Simulation summary

reaction SiH3N(CH3)2* → SiH2N(CH3)2* + H* on Si-terminated MnP-type RhSi(011) (axes b < a < c) precovered with 10.1 F per nm², cell cross-section 1.58 nm^2 | optB88-vdW//rev-vdW-DF2 (remark: the same calculation in rev-vdW-DF2 missed its lab check on clean surfaces' barriers; the layer has a lower arrangement that the search missed; the surface itself rearranges; counts from the reactant's rearranged layer; may include a further rebuilding of the surface; it binds differently on the clean surface) | coverage-induced shift of the transition-state energy from its clean-surface value, both relative to the gas phase 0.78 eV
gas-phase ligand exchange CuI + Al(N(CH3)2)3 → Cu(N(CH3)2) + Al(N(CH3)2)2I | ωB97X-D3(BJ) | Δ_rS(298 K, 1 bar) 33.4 J/(mol K) | ΣZPE(products) − ΣZPE(reactants) -2.9 kJ mol⁻¹